Compound  Space group  Case  Functional  Remark  Electron-phonon resistivity at 300 K [uOhm cm]  measured
MgCuAl  I4mm  on the lattice of MgZnAl  DFT (PBEsol)  -  10.4  -
HfRu2Si2  I4/mmm  on the lattice of HfNi2Si2  DFT (PBEsol)  -  15.0  -
Zr2PdN  R-3m, #166  -  DFT (PBEsol)  -  77.1  -
LuNi4Sn  F-43m, #216  -  DFT (r2SCAN)  -  40.2  -
VIr3  P6_3/mmc, #194  -  DFT (r2SCAN)  -  12.0  -
Sr2RuGa  R3m, #160  -  DFT (r2SCAN)  -  24.2  -
γ-CuTi-type TiAg  -  -  DFT (r2SCAN)  -  10.4  -
La2CuZnSi2  P-6m2, #187  -  DFT (r2SCAN)  -  121.1  -
Zr2CO  R-3m, #166  uniaxial [0001] strain of +1%, laterally clamped  DFT (r2SCAN)  -  17.6  -
Ag2CuSiS4  I-4  -  DFT (PBEsol)  -  133.9  -
PtAu  P4/nmm, #129  periodic 4/4 multilayer  DFT (r2SCAN)  -  11.7  Au0.5Pt0.5 (alloy): resistivity 43.5 μΩ cm (quenched single-phase solid solution, approximate maximum near 50% Au)
ordered IrGa0.2Al0.8  P4/mmm, #123  -  DFT (r2SCAN)  -  4.8  -
Nb2CuSi2  Immm, #71  -  DFT (r2SCAN)  -  23.6  -
YTaN2  R-3m  -  DFT (PBEsol)  -  35.2  -
Zr3HfCN3  P4mm, #99  -  DFT (PBEsol)  -  15.0  -
NbGe2  Fddd, #70  -  DFT (PBEsol)  -  40.5  NbGe2 (P6222): resistivity 53.4 μΩ cm
Mg3CuAl3Si2  P-62m  -  DFT (r2SCAN)  -  19.8  -
NbAu2  P6/mmm  -  DFT (r2SCAN)  doubtful  20.4  -
PdGaAl  F-43m, #216  -  DFT (r2SCAN)  doubtful: two programs disagree under PBEsol  8.3  -
IrAg3  Cmmm, #65  in the unit cell of IrRh3  DFT (r2SCAN)  -  6.2  -
ZnAgCu  I4mm, #107  -  DFT (PBEsol)  -  4.7  -
TaWMo2As4  Amm2, #38  in the unit cell of TaWMo2P4  DFT (r2SCAN)  -  18.7  -
HfNi2B2  I4/mmm, #139  -  DFT (r2SCAN)  -  13.2  -
LaCuGa  C2/m, #12  -  DFT (PBEsol)  -  73.9  -